Cd1 S2 Zn1 in P-4m2, #115, (110) biaxial strain, ε = +1.6% by Stillinger-Weber (force field) => atomic volume 23 Å³ per atom
Ag2 B2 S3 Se1 in P1, #1, P1 ordering, 42% unlike pairs by PBEsol => atomic volume 16 Å³ per atom
Au2 H8 Sn1 in P-1, #2, under uniaxial strain of +1.6% in the [100] direction by r2SCAN+D3(BJ) => atomic volume 11 Å³ per atom
La2AgAuO4 in P-1, +2% uniaxial strain along [010] by PBEsol => atomic volume 18 Å³ per atom